Calculated properties

crystal; method; remark; result
W((CH3)3CN)2 adsorbed on Si-terminated tetragonal WSi2(112); rev-vdW-DF2; -; "shortest bond from adsorbate W to surface W 2.48 Å; shortest bond from adsorbate W to surface Si 2.52 Å; shortest bond from adsorbate N to surface Si 1.79 Å; longest C-C bond length within the adsorbate 1.54 Å; longest W-N bond length within the adsorbate 1.95 Å; C-N bond length within the adsorbate 1.48 Å"
WCl5 on the (110) surface of tungsten; rev-vdW-DF2; some starts fell apart, so it may be short-lived; "shortest bond from adsorbate W to surface W 2.71 Å; shortest bond from adsorbate Cl to surface W 2.44 Å; longest W-Cl bond length within the adsorbate 2.58 Å"